DFT results

formula, symmetry, case, functional, remark, result
gas-phase reaction Ru(chd)(CO)2 + Si(OH)2(OSiH3)2 → RuH(OSi(OH)(OSiH3)2)(chd)(CO)2, -, "second reactant: a molecular model of a geminal silanol; surface modeled: silica; chd: 1,3-cyclohexadiene", transition-state theory with Eckart tunneling on PW6B95-D3(BJ)//ωB97X-D3(BJ), not checked against measurements, "log10 of the rate constant in cm³ molecule⁻¹ s⁻¹ (100 °C, high-pressure limit) -26.5; log10 of the rate constant in cm³ molecule⁻¹ s⁻¹ (200 °C, high-pressure limit) -24.7; log10 of the rate constant in cm³ molecule⁻¹ s⁻¹ (300 °C, high-pressure limit) -23.4; log10 of the rate constant in cm³ molecule⁻¹ s⁻¹ (400 °C, high-pressure limit) -22.5"
bulk HfF4, C2/c, etch reaction HfF4(s) + HCOOH(g) → HfF3(HCOO)(g) + HF(g), r2SCAN+rVV10, -, overall reaction energy per atom removed 2.91 eV